compound	system	functional	remark	binding energy relative to interstitial H 6.3 Å into amorphous In$_3$GaZn$_2$O$_8$, bound positive, Fermi level at the amorphous In$_3$GaZn$_2$O$_8$ valence band edge [eV]	H dissociation energy to interstitial H 6.3 Å into a-In$_3$GaZn$_2$O$_8$, E$_F$ at mid-gap of a-In$_3$GaZn$_2$O$_8$ [eV]	E$_b$ (positive if bound) vs. interstitial H 6.3 Å into amorphous In$_3$GaZn$_2$O$_8$, E$_F$ at the conduction band minimum of amorphous In$_3$GaZn$_2$O$_8$ [eV]
O vacancy with added H near the amorphous HfO$_2$/amorphous In$_3$GaZn$_2$O$_8$ interface	0.5 angstroms inside the In$_3$GaZn$_2$O$_8$ (amorphous) from interface 2	DFT-r2SCAN	one site in one model; the defect moves or rebonds away from this site; a lower structure may be missing; the passivant doesn't stay bonded at the defect; includes a wider rearrangement of the stack; not checked against measurements	-0.16	-0.16	-0.16